Simulation summary

Si2N2O [Cmc21], Bi on Si's site, in its lowest form at each charge by HSE06 (remark: a doubtful state; not checked against measurements) -> P_min (q = -1, E_F at VBM), lowest principal value of the elastic dipole tensor P_ij (P > 0 for expansion) 4.7 eV, median eigenvalue of P_ij for q = -1 and E_F = E_v (positive = lattice expansion) 16.8 eV, largest eigenvalue of the defect force-dipole tensor at charge -1, with the Fermi level at the valence band edge (positive when the defect expands the lattice) 30.4 eV
amorphous ternary oxide containing indium and gallium in a mole ratio of 1 to 2, O atom (neighbours Ga at 1.90 Å (which has 4 O), Ga at 2.02 Å (6 O), In at 2.08 Å (5 O), In at 2.49 Å (6 O)), defect-free, quenched sample 6, 1 eV broadening, energy scale calibrated to ZnO's measured peak by r2SCAN with a full core hole (remark: not checked against measurements; a learned potential made the glass) -> maximum cross-section σ_max of the 1st of 3 O K-edge absorption peaks 1.18 Mb, cross section at the 2nd of 3 maxima in the O K-edge NEXAFS 0.82 Mb, O K-edge NEXAFS cross section at the 3rd of 3 maxima 0.89 Mb
monoclinic HfO2 [P21/c], Al on Hf's site next to Si on Hf's site, charge 0, spin 1/2, about C1 symmetry, nucleus: Hf with 7 O at 2.05 to 2.20 Å, 2.2 Å from the atom with the most spin by HSE06 (remark: a lower, rearranged state exists; the isotropic part lacks core polarization) -> isotropic hyperfine coupling constant of ¹⁷⁷Hf -18.3 MHz, ¹⁷⁷Hf anisotropic hyperfine parameter b (A∥ = a + 2b) -0.95 MHz
h-boron nitride, N_B-C_B pair, at the measured lattice, charge 0, spin 1/2, about C1 symmetry, nucleus: B with 3 N at 1.43 to 1.44 Å, 2.42 Å from the atom with the most spin, the lower in isotropic coupling's size of 2 such by PBEsol on HSE06 geometries -> ¹¹B Fermi contact term A_iso 13.4 MHz, dipolar hyperfine coupling T of ¹¹B (A∥ = a_iso + 2T) 2.07 MHz, boron-11 quadrupole coupling constant (QCC) 3.32 MHz, spin density integrated over the atom's Voronoi cell 0.012 electrons
amorphous MgSiO3, reaction Si-O + H2 → Si-H + H-O of one molecule with one Si-O bond, lowest found in a search over such bonds by r2SCAN on r2SCAN+rVV10 geometries (remark: barely checked against measurements; a learned potential made the glass; probably about 0.2 eV too low, to judge by coupled cluster on molecules; the search is unsure in glasses with a metal) -> energy of the transition state with respect to the separated reactants (free molecule and glass) 1.72 eV
alpha-alumina [R-3c], W_i, net spin 1 μB at charge +3 and 2 μB at charge +2, in a metastable form at charge +3 by HISS (remark: one charge is never the lowest (negative U); the same atoms are lower as another defect; such values missed their lab check) -> 0 K emission peak width (FWHM) for capture of a CBM electron by the +3 charge state 0.78 eV, emission FWHM at 0 K for hole capture in charge state +2 0.77 eV
cubic yttrium oxide [Ia-3], Cu_Y, charge -1, spin 1/2, on the Y site with 6 O at a mean 2.28 Å, about C1 symmetry, nucleus: Y with 6 O at 2.24 to 2.37 Å, 4.06 Å from the atom with the most spin by DD-PBE0 on HSE06 geometries -> spin density integrated over the atom's Voronoi cell 0.002 electrons
wz-AlN alloyed with P at an anion fraction of 4.17%, stress-free, Al48P2N46 cell, lowest unconstrained path found for polarization reversal in 48 formula units by HSE06 on r2SCAN+rVV10 geometries (remark: not checked against measurements) -> ferroelectric switching energy barrier 91.0 meV per formula unit
rutile germanium dioxide [P4_2/mnm], Va_O, net spin 1 μB at charge +1 and 0 μB at charge 0 by DD-r2SCAN + one-dimensional multiphonon theory with HSE06 coupling (remark: one charge is never the lowest (negative U); from an extrapolated curve; near or past the s-wave limit, so it only shows fast capture; such values missed their lab check badly, and real capture can be far faster) -> electron-capture cross section of the +1 charge state at room temperature, direct multiphonon process 5.5e-13 cm²
diffusion of zinc in bulk iridium by PBEsol (remark: the same calculation in r2SCAN missed its lab check) -> E(substitutional Zn) − E(most stable Zn state there) 0.00 eV, excess energy of the Zn_Ir–V_Ir defect complex over the most favorable Zn state there 1.88 eV
an extra Rh atom in amorphous SiO2 of low density, charge 0, mean over cells' lowest sites by DD-PBE0 on r2SCAN geometries (remark: not checked against measurements; the glass is a bond-switching model) -> incorporation energy relative to an isolated Rh atom -0.44 eV
Pt cluster of 5 atoms on β-Si3N4(10-10) carrying 4.5 NH2/nm² and 4.5 NH/nm², lowest form found, unreacted with the surface by r2SCAN+rVV10 (remark: this method missed its lab check; an atom lies within the surface; may include a change of the surface itself; a lower flat form between the capping groups may have been missed; rests on an intact structure that is metastable against reacting with the surface; the flat form isn't level) -> adatom detachment energy (one atom, final state an isolated adatom) 1.80 eV
V2N [P-31m], Pt migration by the vacancy mechanism, on V's site, paired with a vacancy of V by RPBE on r2SCAN geometries (remark: not checked against measurements; activation energies built on it missed their lab check) -> activation energy for migration within the (001) plane 2.52 eV, E_m (3D), upper bound 2.64 eV, maximum saddle-point energy of the dopant-moving jumps, with the lowest dopant–vacancy pair as zero 1.22 eV
4H-silicon carbide, Be_Si-B_Si pair, 4H polytype, charge -1, C1 symmetry, local vibrational mode: the highest of 3, mainly a stretch of C-B by r2SCAN (remark: may lie within the host's longitudinal optical band) -> harmonic frequency ω 976 cm⁻¹, harmonic LVM frequency for ¹⁰B instead of ¹¹B at the defect B site 998 cm⁻¹
Ni interstitial in hydrogenated amorphous silicon (a-Si:H, 10 at.% H), mean over cells' lowest sites by r2SCAN+rVV10 on r2SCAN geometries (remark: not checked against measurements; a learned potential made the glass) -> acceptor level (0/-) above E_v 1.10 eV
Rh(acac)(cod) adsorbed on Rh(211) precovered with 4.5 Si per nm², 1.78 nm² cell, acac: acetylacetonate, cod: 1,5-cyclooctadiene by rev-vdW-DF2 (remark: this method missed its lab check on clean surfaces) -> energy of adsorption (negative = exothermic) -3.19 eV
N site occupied by C in a stack of amorphous HfO2 between two TiN(001) contacts with an extra 5.2 O per nm², in the electrode's outer plane at interface 1, at a site bonded to 1 Hf + 5 Ti, 8.6×10¹³ per cm² by r2SCAN (remark: one site in one model; only its sign was checked against measurements) -> shift of the metal/oxide barrier for electrons (positive toward higher effective work function) 0.09 eV
uncovered (110) face of tungsten, surface W atom (bonded to 10 W, and to C and Al of the adsorbate; 0.1 Å above the adsorbate-free surface's top heavy atom) beside the adsorbed product of the step AlMe* → Al* + Me* (earlier: AlMe3 monomer dissociates at its bond to Me, then the fragment gives Me to the face), coverage 0.88 per nm² by r2SCAN ΔSCF on r2SCAN+rVV10 geometries (remark: its lab check passed, but had no case like this; the product may have lower forms) -> W 4f7/2 binding energy (referenced to the Fermi level, calibrated to one measured line) 31.38 eV, W 4f7/2 chemical shift referenced to the substrate's own W 4f7/2 line -0.01 eV, initial-state term of ΔE_B(W 4f7/2) relative to the substrate line 0.16 eV, final-state component of the W 4f7/2 CLS (referenced to the substrate line) -0.17 eV
molybdenum phosphide [P-6m2], vacancy-mediated Mn diffusion, on Mo's site, paired with a vacancy of Mo by RPBE on r2SCAN geometries (remark: the same calculation in r2SCAN missed its lab check) -> extrinsic diffusion activation energy (fixed vacancy concentration) 3.57 eV
clean C54-TiSi2(001), surface Ti atom (bonded to H and 7 Si, and to C and Al of the adsorbate; 0.1 Å above the adsorbate-free surface's top heavy atom) beside reacted AlMeCl2 (inserted into a surface bond), coverage 0.64 per nm² by r2SCAN ΔSCF on r2SCAN+rVV10 geometries (remark: its lab check passed, but had no case like this; the thin slab distorts; the surface is metastable, as it has a lower form; other products may be lower) -> Ti 2p3/2 chemical shift referenced to the substrate's own Ti 2p3/2 line 0.55 eV, initial-state term of ΔE_B(Ti 2p3/2) relative to the substrate line 0.87 eV, final-state component of the Ti 2p3/2 CLS (referenced to the substrate line) -0.32 eV
SiH3N(CH3)2 adsorbed on Si-terminated NbSi2(10-12) precovered with 16.9 Nb per nm², 1.53 nm² cell by RPBE//rev-vdW-DF2 (remark: the same calculation in rev-vdW-DF2 missed its lab check on clean surfaces; the surface itself rearranges; the layer rearranges into a lower form than its reference; an adsorbed state may be short-lived; it may split as it lands; the layer is metastable) -> energy of adsorption (negative = exothermic) -2.17 eV
cobalt [P6_3/mmc], diffusion of interstitial F, ferromagnetic, at the highest saddle for diffusion in three dimensions, F next to 7 Co by RPBE -> lower vibrational energy ħω of F perpendicular to the migration path (host atoms fixed) 54 meV, higher vibrational energy ħω of F perpendicular to the migration path (host atoms fixed) 55 meV
CoCl2(10-14) with one added CoCl2 unit, reaction Co(hfac)2* → Co(hfac)2(g) at the added Co atom (originally bonded to 4 Cl), 1.49 nm² cell by r2SCAN+rVV10 (remark: not checked against measurements; another spin state is close in energy) -> energy to desorb the etch product 1.34 eV
the reaction NH3* + F* → NH2* + HF* on Al-terminated NiAl(100) by rev-vdW-DF2 (remark: a reactant or product has no intact minimum) -> transition-state N–H bond length for the bond being broken 1.67 angstrom, length of the forming H-F bond in the transition state 0.98 angstrom, magnitude of the imaginary vibrational wavenumber at the saddle point, slab kept rigid 156 cm⁻¹, Bader charge on the adsorbate in the transition state (net) -0.96 e, ZPE correction to E_a,fwd -0.07 eV
a bilayer of MoSiGeN4 (N-Ge-N-Mo-N-Si-N from the bottom) on WSi2N4 in AbBcBbA BcCaCcB stacking, sites lettered from the bottom, anions in capitals, strained to a common lattice by r2SCAN+rVV10 (remark: not checked against measurements) -> VBM at Γ relative to the vacuum level above -4.428 eV, fraction of the VBM probability density in layer 1 from the bottom 99 %, fraction of the VBM probability density in layer 2 from the bottom 1 %, K-point conduction-band minimum (CBM) measured from the upper-surface vacuum level -3.688 eV, share of the CBM partial charge density in layer 1 from the bottom 0.00 %, share of the CBM partial charge density in layer 2 from the bottom 100 %
low-density amorphous structure of InGaZnO4 at 5.53 grams per cubic centimetre, H atom (neighbours In at 1.73 Å (which has 4 O); nearest O at 2.27 and 2.79 Å) at an O vacancy with one H 4.3 Å away (charge +1; as H on metal; the missing O was bonded to 3 Ga and 1 Zn; the metals nearest to the vacant site are Ga at 2.1 Å, Zn at 2.2 Å, Ga at 2.4 Å, Ga at 2.5 Å and Ga at 3.1 Å) by LAK on r2SCAN geometries (remark: such values missed their lab check, which had only other elements; a learned potential made the glass; the structure isn't a minimum in HSE06) -> ²H QCC (C_Q) 0.056 MHz, asymmetry parameter η of the electric field gradient tensor 0.05
gas-phase dissociation TeMe(OSiMe3) → Te(OSiMe3) + CH3 by ωB97M-V//ωB97X-D3(BJ) (remark: not checked against measurements) -> bond dissociation energy at 0 K 2.22 eV
tetragonal rutile tin dioxide, Cr_Sn, neutral, 2 unpaired electrons by HSE06 -> interatomic separation r(Cr-O) for the 2 O atoms closest to Cr 1.93 angstrom, longitudinal force constant Φ_L(Cr–O) for the 2 O atoms nearest to Cr 1.3 eV/Å², Cr–O distance (3rd to 6th nearest O atoms) 1.95 angstrom, Cr–O stretching force constant for the 3rd to 6th nearest O atoms 3.0 eV/Å²
homogeneous gas-phase protolytic reaction between TaH2I3 and H2 producing TaH3I2 and HI by ωB97M-V//ωB97X-D3(BJ) (remark: this method missed its lab check on transition metals' reaction enthalpies) -> enthalpy of reaction at 298 K 129.1 kJ/mol, ΔG_rxn (100 °C, 1 bar) 111.4 kJ/mol, ΔG_rxn (200 °C, 1 bar) 106.3 kJ/mol, ΔG_rxn (300 °C, 1 bar) 101.4 kJ/mol, ΔG_rxn (400 °C, 1 bar) 96.4 kJ/mol
GaN(10-10) with one NH2 on each top Ga and one H on each top N, after adsorption of 4.1 HCl per nm², 0.99 nm² cell by HSE06//r2SCAN+rVV10 -> valence band maximum of the slab's upper half relative to vacuum -8.05 eV, CBM of the slab's upper half vs. vacuum -4.59 eV
diamond cubic silicon [Fd-3m], In_Si-Au_Si pair, in its lowest form at each charge by r2SCAN -> P_min (q = -1, E_F at VBM), lowest principal value of the elastic dipole tensor P_ij (P > 0 for expansion) -0.7 eV, median eigenvalue of P_ij for q = -1 and E_F = E_v (positive = lattice expansion) 8.7 eV, largest eigenvalue of the defect force-dipole tensor at charge -1, with the Fermi level at the valence band edge (positive when the defect expands the lattice) 17.1 eV
reaction MoO(OH)Br2* + H* → MoOBr2* + H2O* on Si-terminated Mo5Si3(110) by RPBE//rev-vdW-DF2 (remark: only an estimate, as no saddle converged) -> transition-state energy relative to the separately adsorbed reactants 1.75 eV